DFT results

1. monoclinic Ga3Al3Sb2P4 in Cm: PBE+D3(BJ) (remark: doubtful: it includes the strain energy of another functional's geometry) mixing energy relative to GaAlP2 and GaAlSb2 in the Cm structure 31.79 meV atom⁻¹